PBEsol+DMFT gives Sc2MnAg (P4/mmm) a largest persistent d-electron local moment in the paramagnet of 1.244 Bohr magnetons, a largest equal-time local magnetic moment of any d shell of 2.265 Bohr magnetons and a m*/m_band of 1.871. PBEsol+DMFT predicts that TiOsPb (Cmcm) (lattice parameters set to TiFePb values) has a largest persistent d-electron local moment in the paramagnet of 0.159 Bohr magnetons, a largest equal-time local magnetic moment of any d shell of 1.575 Bohr magnetons and a m*/m_band of 1.131. PBEsol+DMFT predicts that Ta2VO6 (P42/mnm) (remark: not the ground state) has a largest persistent d-electron local moment in the paramagnet of 2.894 Bohr magnetons and a largest equal-time local magnetic moment of any d shell of 2.995 Bohr magnetons. PBEsol+DMFT gives Fe7Pt9 (I4/mmm) (remark: not the ground state) a largest persistent d-electron local moment in the paramagnet of 2.841 Bohr magnetons and a largest equal-time local magnetic moment of any d shell of 2.994 Bohr magnetons. PBEsol+DMFT predicts that Fe3N (P6322) has a largest persistent d-electron local moment in the paramagnet of 1.241 Bohr magnetons, a largest equal-time local magnetic moment of any d shell of 2.152 Bohr magnetons and a m*/m_band of 2.846. PBEsol+DMFT gives Pd3In2Sn3 (R-3m) a largest persistent d-electron local moment in the paramagnet of 0.007 Bohr magnetons, a largest equal-time local magnetic moment of any d shell of 0.657 Bohr magnetons and a m*/m_band of 1.008. PBEsol+DMFT predicts that CrTa4NbB6 (P2/m) (lattice parameters set to CrTa4NbC6 values) has a largest persistent d-electron local moment in the paramagnet of 0.227 Bohr magnetons, a largest equal-time local magnetic moment of any d shell of 1.858 Bohr magnetons and a m*/m_band of 1.113. PBEsol+DMFT gives MoBr4 (C2/m) (-0.8% axial strain in the [001] direction) a largest persistent d-electron local moment in the paramagnet of 0.797 Bohr magnetons, a largest equal-time local magnetic moment of any d shell of 1.878 Bohr magnetons and a m*/m_band of 1.648. PBEsol+DMFT predicts that VNi7 (Fm-3m) (+2% biaxial strain parallel to (001)) has a largest persistent d-electron local moment in the paramagnet of 0.346 Bohr magnetons, a largest equal-time local magnetic moment of any d shell of 1.936 Bohr magnetons and a m*/m_band of 1.850. PBEsol+DMFT gives FeCo2Rh (I4/mmm) a largest persistent d-electron local moment in the paramagnet of 1.992 Bohr magnetons and a largest equal-time local magnetic moment of any d shell of 2.481 Bohr magnetons. PBEsol+DMFT predicts that Mn4AuAl5 (P4/mmm) has a largest persistent d-electron local moment in the paramagnet of 2.234 Bohr magnetons and a largest equal-time local magnetic moment of any d shell of 2.740 Bohr magnetons. PBEsol+DMFT predicts that MnCo3Pt2Ni2 (P-4m2) (external pressure of 4 GPa) has a largest persistent d-electron local moment in the paramagnet of 3.425 Bohr magnetons and a largest equal-time local magnetic moment of any d shell of 3.623 Bohr magnetons.